Computed values

DFT-r2SCAN gives tetragonal CdZn15Ge16P32 in I-4, No. 82 a magnetic moment of 0.00 μ_B/atom.